Calculated properties

Within PBEsol+DMFT, the point defect Re_Nb in AlB2-type NbB2 (1/8 substitution) is found to have a largest local d moment surviving at long times in the paramagnet of 0.112 μ_B and a max. d-shell μ_inst of 1.678 μ_B.
The point defect Ti_Sc in monoclinic yttrium scandium aluminum nitride (YScAl2N4) in P2/m, No. 10 (1/4 substitution) was studied in hybrid DFT (HSE06), where its calculated largest Eg near the Fermi energy equals 1.318 eV and its calculated E_LUMO − E_HOMO equals 0.000 eV.
Within mBEEF, Pt substituting for Co in V2Mn3CoSi2 in R3m (1 in 4) (remark: doubtful: it includes the strain energy of another functional's geometry) is found to have an energy of substitution of 0.23 eV.
Within DFT-PBEsol, MnPdPt4 in C2/m (remark: not the ground state) is found to have a magnetization M of 0.68 μB per atom.
Within r2SCAN+rVV10+SOC, the point defect Sc_Zr (site 2 of 2) in rhombohedral zirconium titanium niobium nitride (Zr4Ti2NbN7) in R-3m, No. 166 (doped with 25% scandium) is found to have a density of electronic states g(E) within roughly 0.4 eV on either side of the Fermi level of 0.348 states/eV per atom.
rhombohedral Co-Ni-Cu compound CoNiCu2(11-20) surface in R3m, No. 160 (film thickness 7.4 Å) was studied in DFT-PBEsol, where its density of electronic states g(E) within roughly 0.2 eV on either side of the Fermi level equals 0.961 states/eV per atom, its spin polarisation near the Fermi level equals -61.15 % and its maximum site-projected spin moment equals 1.873 μ_B.
Within hybrid DFT (HSE06), Ti substituting for Sc (site 2 of 2) in Sc4In2AlN7 in C2/m (1 in 8) is found to have a calculated largest Eg near the Fermi energy of 1.523 eV and a calculated E_LUMO − E_HOMO of 0.000 eV.
P substituting for Ni in LaNiO3 in R-3c (1 in 8) was studied in hybrid DFT (HSE06), where its density of electronic states g(E) within roughly 0.4 eV on either side of the Fermi level equals 0.001 states/eV per atom, its net magnetic moment of the simulation cell (spin only) equals 9 μ_B and its maximum site-projected spin moment equals 1.642 μ_B.
Within vdW-DF-cx, the neutral point defect V_Cd in tetragonal cadmium gallium oxide (CdGa2O4) in P-42m, No. 111 (28-atom supercell, referenced to the pure elements) (remark: doubtful: it includes the strain energy of another functional's geometry) is found to have a ΔEf of 5.18 eV.
The point defect As_Si (site 2 of 3) in tetragonal ordered Ge0.4Si0.6 in I-4m2, No. 119 (1/18 substitution) was studied in hybrid DFT (HSE06), where its calculated largest Eg near the Fermi energy equals 0.819 eV and its calculated E_LUMO − E_HOMO equals 0.000 eV.
Within MS-B86bl, triclinic indium gold arsenide (InAuAs2) in P-1, No. 2 is found to have a density of electronic states g(E) within roughly 0.4 eV on either side of the Fermi level of 0.236 states/eV per atom.
The neutral point defect Se_Br in triclinic AuSe6Br2 in P-1, No. 2 (27 atoms per supercell) was studied in DFT (LDA) (remark: doubtful: the average over energy may be far from the value at the Fermi level itself, and can even change the other way), where its density of electronic states g(E) within roughly 0.4 eV on either side of the Fermi level equals 0.347 states/eV per atom.
Vanadium incorporated on the iron sublattice (next to 4 Al and 4 Fe) in cubic Fe-Al compound Fe3Al in Fm-3m, No. 225 (1/24 substitution) was studied in DFT-PBEsol (remark: doubtful), where its unit cell dimension a equals 5.668 angstrom, its ⟨dNN⟩ (dopant site, 8-fold coordination) equals 2.490 angstrom and its relative variation of the volume per atom equals 0.364 %.
Within DFT-PBEsol, the neutral point defect As_Ga (site 2 of 3) in monoclinic Ga3AlN2As2 in Cm, No. 8 (32 atoms per supercell) is found to have a density of electronic states g(E) within roughly 0.4 eV on either side of the Fermi level of 0.125 states/eV per atom.
The neutral point defect V_Mn (next to 4 Ge and 8 Mn) in tetragonal ordered Mn3Ge0.5Si0.5 in P4/mmm, No. 123 (32 atoms per supercell) was studied in r2SCAN+rVV10 (remark: doubtful: the cells may be in different spin or electronic states, so their differences needn't come from the stated change), where its density of electronic states g(E) within roughly 0.4 eV on either side of the Fermi level equals 0.769 states/eV per atom, its spin polarisation near the Fermi level equals -25.05 %, its net magnetic moment of the simulation cell (spin only) equals 66.6 μ_B and its maximum site-projected spin moment equals 3.207 μ_B.
The (110) facet of orthorhombic hafnium nickel carbide (Hf2NiC) in Cmcm, No. 63 (film thickness 9.8 Å) was studied in r2SCAN+rVV10, where its electron work function equals 3.42 eV.